Computed values

crystal & space group & system & functional & remark & result \\
\hline
monoclinic HfO2(001) on amorphous SiO2 & - & Hf atom (bonded to 6 O at 2.06 to 2.23 Å; 1.9 Å from the defect's centre; 1.5 Å into the monoclinic HfO2 from the interface) at an O vacancy (charge +1; spin moment 1 μB; 0.7 Å into the monoclinic HfO2 from the interface) in a stack & PBEsol ΔSCF on HSE06 geometries & atoms' shifts narrowly missed their lab check; one small model of the interface; the frozen core made Hf's shifts 21% too large in test molecules & initial-state term of ΔEB(Hf 4f) relative to the mean EB inside defect-free monoclinic HfO2 0.58 eV; Hf 4f core-level shift due to final-state effects, taking as reference the mean line inside the defect-free monoclinic HfO2 layer -0.24 eV \\
CoSi2 & Fm-3m & decohesion at a (111) layer of germanium atoms substituting for silicon, fluorite (C1) structure, 2.05 Ge atoms/nm², i.e. 1 per 4 primitive cells of the cleavage plane, no net charge in the cell, fracture between atomic planes separated by 1.53 Å, both surfaces terminated by Si & r2SCAN meta-GGA & - & cohesive stress at a rigid separation of 0.25 Å 25.8 GPa; cohesive stress at a rigid separation of 0.41 Å 28.6 GPa; cohesive stress at a rigid separation of 0.45 Å 28.6 GPa; cohesive stress at a rigid separation of 0.65 Å 25.8 GPa; cohesive stress at a rigid separation of 0.9 Å 20.2 GPa; cohesive stress at a rigid separation of 1.4 Å 8.00 GPa \\
reaction HI* → H* + I* on Ir(111) precovered with 1.9 (MeCp) per nm² & - & surface cell area 1.61 nm² & optB88-vdW//rev-vdW-DF2 & the same calculation in rev-vdW-DF2 missed its lab check on clean surfaces' barriers; the saddle is mainly another motion than the bond's breaking & barrier height from the adsorbed reactant to the transition state 0.22 eV; Ea of the reverse step, with the products adsorbed apart as the reference 1.90 eV \\
non-crystalline In–Ga–Zn oxide with [In]:[Ga]:[Zn] = 3:1:1 & - & metal with a share of the trapped electrons at interstitial H (charge -1; with two electrons trapped on metals) & HSE06 ΔSCF on r2SCAN geometries & not checked against measurements; a learned potential made the glass; most sites may ionize in a larger cell; some sites aren't minima in HSE06; some sites include a lasting rearrangement of the glass; most sites are probably less stable than at charge +1 & 1-standard-deviation spread of the Zn 2p XPS chemical shift over the 8 sites at which that atom is zinc 0.21 eV \\